First-principles data

At the PBEsol level, Mn2Co21B6 (space group Fm-3m) (-1.5% biaxial strain in the (001) plane) shows a calculated density of 8.807 g/cm³, an average nearest-neighbor distance ⟨dNN⟩ of 2.063 angstrom, a shortest center-to-vertex distance in the Mn coordination polyhedron of 2.301 angstrom, a first-shell Mn bond distance (max.) of 2.301 angstrom and a lattice strain Δd/d0 of the (001) planes of 1.363 %.
According to r2SCAN+rVV10, B4N2PSb (space group Cm) has an E_form of -0.05 eV atom⁻¹.
At the r2SCAN+rVV10 level, Ta2MoAs6 (space group C222) shows a near-Fermi-level density of states (DOS, window half-width ≈ 0.2 eV) of 0.425 states/eV per atom.
According to r²SCAN, Hf2TiVO8 (space group Pmmn) has a magnetic moment of 0.08 Bohr magnetons per atom.
At the PET-OMat-S (machine-learned potential) level, ordered FeTe0.5Se0.5S (space group Pm) (at p = 12 GPa) shows a V/N of 15.2 Å³/atom.
According to HSE12, ScAgSe2 (space group P-3m1) ((10-10)-plane biaxial strain: +0.75%) has a calculated band gap of 1.85 eV.
At the HSE06 level, ordered Sc2Te0.75Se2.25 (space group C2) ((010)-plane biaxial strain: +4.5%) shows an a-axis lattice constant of 11.61 angstrom, a lattice parameter b of 7.667 angstrom, a lattice parameter c of 13.52 angstrom, a calculated density of 4.421 g/cm³, an average nearest-neighbor distance ⟨dNN⟩ of 2.719 angstrom and a shortest center-to-vertex distance in the Te coordination polyhedron of 2.874 angstrom.
At the HSE06 level, BaHfSb2O8 (space group C2/m) (-0.75% biaxial strain in the (001) plane) shows an electron effective mass m* of 0.48 m_e.
According to PBEsol, Ru3Ir (space group P3m1) ((0001)-plane biaxial strain: -3.6%) has an a-axis lattice constant of 2.603 angstrom, a lattice parameter c of 26.18 angstrom, a calculated density of 16.06 g/cm³, an average nearest-neighbor distance ⟨dNN⟩ of 2.601 angstrom, a shortest center-to-vertex distance in the Ru coordination polyhedron of 2.593 angstrom and a first-shell Ru bond distance (max.) of 2.688 angstrom.
According to r²SCAN, BaSbO3 (space group C2/m) (+0.75% axial strain in the [001] direction) has a V/N of 15.3 Å³/atom.
According to PBEsol, CrCo (space group Pm-3m) (remark: doubtful) has a V/N of 11.1 Å³/atom.
At the TASK level, B5AlN4P2 (space group R3) (-1% biaxial strain in the (0001) plane) shows a hole conductivity effective mass (directional harmonic mean) of 0.636 m_e.
According to MACE-MPA-0 (machine-learned potential), Pt2SeO (space group P4/mmm) has a lowest Γ-point phonon frequency excluding acoustic modes (imaginary reported as negative) of -312.6 cm⁻¹.
At the r2SCAN+D3(BJ) level, ordered W0.75Mo0.25Se1.5Te0.5 (space group Pmm2) shows a V/N of 21.8 Å³/atom.
According to r²SCAN, ordered Ba0.5Ca0.5SrZnBi2 (space group Cm) ((001)-plane biaxial strain: -1.5%) has a first-shell Ca bond distance (max.) of 3.329 angstrom and a lattice strain Δd/d0 of the (001) planes of 1.791 %.
At the SG4 level, PbZnTe2 (space group R3m) ((0001)-plane biaxial strain: -2%) shows an electron effective mass m* of 0.34 m_e.